Simulation summary

V2Fe3Ge2 [R3m]
functional: r2SCAN meta-GGA
largest shear thickness coupling k2: 4.5 %
largest clamped film e31f: 2.80 C/m²
largest harvesting figure: 11.1 GPa

SrZnOTe [P63mc]
functional: r2SCAN meta-GGA
largest shear thickness coupling k2: 5.3 %
largest clamped film e31f: 0.36 C/m²
largest harvesting figure: 1.3 GPa

Cu$_2$Ba$_2$O$_5$ [Pna2$_1$, orthorhombic]
functional: r2SCAN meta-GGA
largest shear thickness coupling k2: 0.3 %
largest clamped film e31f: 0.14 C/m²
largest harvesting figure: 0.21 GPa

AgGaGeSe4 [I-4]
functional: r²SCAN+rVV10 and r²SCAN
largest shear thickness coupling k2: 0.7 %
largest clamped film e31f: 0.14 C/m²
largest harvesting figure: 0.21 GPa

brushite CaHPO$_4$·2H$_2$O
functional: r²SCAN+rVV10 and r²SCAN
largest shear thickness coupling k2: 3.6 %
largest clamped film e31f: 0.25 C/m²
largest harvesting figure: 1.1 GPa

calcium tetraborate [Pmn2$_1$, orthorhombic]
functional: r2SCAN meta-GGA
largest shear thickness coupling k2: 4.5 %
largest clamped film e31f: 1.00 C/m²
largest harvesting figure: 10.6 GPa

HgMgTe$_2$ [P$\bar{4}$m2, tetragonal]
functional: r²SCAN+rVV10 and r²SCAN
largest shear thickness coupling k2: 0.7 %
largest clamped film e31f: 0.16 C/m²
largest harvesting figure: 0.25 GPa

Ca$_4$SbPO [I4mm, tetragonal]
functional: r2SCAN meta-GGA
largest shear thickness coupling k2: 1.7 %
largest clamped film e31f: 0.30 C/m²
largest harvesting figure: 0.5 GPa

CdAg$_2$SiTe$_2$Se$_2$ [Fmm2, orthorhombic]
functional: r²SCAN+rVV10 and r²SCAN
largest shear thickness coupling k2: 1.5 %
largest clamped film e31f: 0.20 C/m²
largest harvesting figure: 0.38 GPa

Al$_2$CuAgSe$_4$ [I$\bar{4}$2m, tetragonal]
functional: r2SCAN meta-GGA
largest shear thickness coupling k2: 0.1 %
largest clamped film e31f: 0.09 C/m²
largest harvesting figure: 0.1 GPa

Ti$_{11}$Ba$_4$O$_{26}$ [P1, triclinic]
functional: r2SCAN meta-GGA
largest shear thickness coupling k2: 2.0 %
largest clamped film e31f: 1.01 C/m²
largest harvesting figure: 3.5 GPa

CaGeTe$_2$ [Pm, monoclinic]
functional: r²SCAN+rVV10 and r²SCAN
largest shear thickness coupling k2: 11.3 %
largest clamped film e31f: 1.05 C/m²
largest harvesting figure: 4.1 GPa

berlinite-type boron phosphate
functional: r2SCAN meta-GGA
largest shear thickness coupling k2: 0.6 %
largest clamped film e31f: 0.18 C/m²
largest harvesting figure: 0.63 GPa

YIn(AsO4)2 [I-4m2]
functional: r2SCAN meta-GGA
largest shear thickness coupling k2: 0.1 %
largest clamped film e31f: 0.08 C/m²
largest harvesting figure: 0.08 GPa

Ba3ThSe7 [Imm2]
functional: r²SCAN+rVV10 and r²SCAN
largest shear thickness coupling k2: 5.5 %
largest clamped film e31f: 0.44 C/m²
largest harvesting figure: 1.8 GPa

BaP$_{10}$ [Cmc2$_1$, orthorhombic]
functional: r2SCAN meta-GGA
largest shear thickness coupling k2: 2.4 %
largest clamped film e31f: 0.20 C/m²
largest harvesting figure: 0.35 GPa